DFT results

We ran BEEF-vdW on the Zr₂TiNbN₄(11-20) surface (P-6m2) (6.1 Å thick film) and found that its density of states within about 0.2 eV of the Fermi energy is 0.464 states/eV per atom.
We ran DFT-LDA on the PtGaAl₄(110) surface (I4₁/amd) (8.4 Å thick film) (remark: doubtful) and found that its density of states within about 0.2 eV of the Fermi energy is 0.387 states/eV per atom.
When the MgIr₂O₆(001) surface (P4₂/mnm) (4.6 Å thick film) is calculated with r²SCAN, the density of states within about 0.2 eV of the Fermi energy is 1.220 states/eV per atom.
When the (111) surface of Pd6Ag2B (Fm-3m) (9.3 Å film) is calculated with HSE12s, the density of states within about 0.2 eV of the Fermi energy is 0.207 states/eV per atom.